{"compound": "TlTaS₄ (thallium tantalum sulfide)", "space_group": "C2/c", "method": "r2SCAN+rVV10", "electron effective mass m* [m0]": 1.40}
{"compound": "K₂Cu₄Sc₄S₉ (potassium copper scandium sulfide)", "space_group": "C2/m", "method": "r2SCAN meta-GGA", "electron effective mass m* [m0]": 1.10}
{"compound": "CaVO2(PO4)", "space_group": "P21/c", "method": "r2SCAN meta-GGA", "electron effective mass m* [m0]": 19.00}
{"compound": "K-Sr-Cd-Bi compound K₂SrCdBi₂", "space_group": "Pmc2₁", "method": "r2SCAN+rVV10", "electron effective mass m* [m0]": 0.05}
{"compound": "Bi₄GeTe₆S", "space_group": "P-3m1", "method": "r2SCAN+rVV10", "electron effective mass m* [m0]": 0.45}
{"compound": "In2SnTe4", "space_group": "I-4", "method": "r2SCAN+rVV10", "electron effective mass m* [m0]": 0.31}
{"compound": "Ca₃MnFe₂O₈ (calcium manganese iron oxide)", "space_group": "P2₁", "method": "r2SCAN+U", "electron effective mass m* [m0]": 7.10}
{"compound": "Cs₃Nb₂Br₉ (cesium niobium bromide)", "space_group": "P6₃/mmc", "method": "r2SCAN+rVV10", "electron effective mass m* [m0]": 28.00}
{"compound": "C₁₆H₁₀AuN₆NaS₆", "space_group": "P2₁/c", "method": "r2SCAN+rVV10", "electron effective mass m* [m0]": 9.40}
{"compound": "ICl (iodine monochloride)", "space_group": "P2₁/c", "method": "r2SCAN+rVV10", "electron effective mass m* [m0]": 1.90}
{"compound": "Cs6AmS4", "space_group": "P63mc", "method": "r2SCAN+rVV10", "electron effective mass m* [m0]": 0.82}
{"compound": "BaCuV₂O₇ (barium copper vanadium oxide)", "space_group": "Pnma", "method": "r2SCAN meta-GGA", "electron effective mass m* [m0]": 9.10}